Q: What does PBEsol give for Sc2Ni2Zn (space group Immm) (at 4 GPa)?
A: The volume is 14.9 Å³/atom.

Q: What does SevenNet-0 (machine-learned potential) give for Ir5Ru7 (space group P3m1, no. 156)?
A: The volume is 14.3 Å³/atom.